formula; measured; theory; remark; result
Ca2N contact to ML SnS; -; r2SCAN+rVV10 with HSE06 band edges; "the sheet didn't stay whole; this method failed a lab check: a barrier's change between two contacts, against spectra"; "barrier height Φ_Bn 0.899 eV; barrier height Φ_Bp 1.239 eV"
Rh2Si on Si(001), with segregated Au; -; r2SCAN with HSE06 band edges; this method failed its lab check; "barrier height Φ_Bn 0.64 eV; barrier height Φ_Bp 0.48 eV"
Al2O3(11−20) (corundum type)/Au(001) interface; Au on Al2O3 (amorphous): Schottky barrier for electrons = 4.1 eV (ALD film on (100) Si, not crystallized, internal photoemission); r2SCAN+rVV10 with HSE06 band edges; -; barrier height Φ_Bn 3.78 eV
rock salt-structured LiCl(110)/Pt3Sn(111) interface; -; r2SCAN+rVV10 with HSE06 band edges; -; barrier height Φ_Bn 4.55 eV
interface between Rh2Si and Si(111), with Ti segregation; -; r2SCAN with HSE06 band edges; this method failed its lab check; "barrier height Φ_Bn 0.57 eV; barrier height Φ_Bp 0.55 eV"
TmTl(111) [Pm-3m]/La2Si2O7(001) [P2_1/c] interface; -; r2SCAN+rVV10 with HSE06 band edges; "this method failed a lab check: a barrier's change between two metals on one substrate; 4f levels left out"; "barrier height Φ_Bn 1.12 eV; barrier height Φ_Bp 5.83 eV"
Ir(111) [Fm-3m]/SiC2N4(111) [Pn-3m] interface; -; r2SCAN+rVV10 with HSE06 band edges; this method failed a lab check: a barrier's change between two metals on one substrate; "barrier height Φ_Bn 2.96 eV; barrier height Φ_Bp 2.60 eV"
ZrC(100) [Fm-3m]/Ba2PbO4(001) [I4/mmm] interface; -; r2SCAN+rVV10 with HSE06 band edges; this method failed a lab check: a barrier's change between two metals on one substrate; "barrier height Φ_Bn -0.02 eV; barrier height Φ_Bp 2.43 eV"
interface between CuAl and 6H-SiC(000-1); -; r2SCAN with HSE06 band edges; this method failed its lab check; "barrier height Φ_Bn 2.26 eV; barrier height Φ_Bp 0.65 eV"
interface between Os and InGaAs2(001); -; r2SCAN with HSE06 band edges; "this method failed a lab check: a barrier's change between two contacts on one III–V crystal; this method failed a lab check: a barrier's change between two nitrides or other such compounds on Si or Ge"; "barrier height Φ_Bn 0.11 eV; barrier height Φ_Bp 0.41 eV"
Ir2Si(010) [Pnma]/TaON(100) [P2_1/c] interface; -; r2SCAN+rVV10 with HSE06 band edges; this method failed a lab check: a barrier's change between two metals on one substrate; "barrier height Φ_Bn 0.36 eV; barrier height Φ_Bp 2.72 eV"
Pb(110) contact to ML HfS2; -; r2SCAN+rVV10 with HSE06 band edges; this method failed a lab check: a barrier's change between two contacts, against spectra; "barrier height Φ_Bn 0.245 eV; barrier height Φ_Bp 1.808 eV"
interface between Nb3Pt and 4H-SiC(0001); -; r2SCAN with HSE06 band edges; this method failed its lab check; "barrier height Φ_Bn 1.00 eV; barrier height Φ_Bp 2.14 eV"
zircon-structured HfSiO4(100)/Cu(001) interface; -; r2SCAN+rVV10 with HSE06 band edges; -; barrier height Φ_Bn 2.57 eV
WSi2(101) [I4/mmm]/CuGaS2(110) [I-42d] interface; -; r2SCAN+rVV10 with HSE06 band edges; this method failed a lab check: a barrier's change between two metals on one substrate; "barrier height Φ_Bn 0.82 eV; barrier height Φ_Bp 1.37 eV"
interface between Pd2Ga and ZnTe(110); -; r2SCAN with HSE06 band edges; this method failed its lab check; "barrier height Φ_Bn 0.92 eV; barrier height Φ_Bp 1.04 eV"